Computed values

Crystal; Symmetry; Case; Method; Volume [Å³ per atom]
ordered Ge1.5Si1.5N4; Pm, no. 6; -3% (001) biaxial strain; DFT-PBE; 11.3
CoRuNi; P3m1, no. 156; -; vdW-DF-cx; 11.7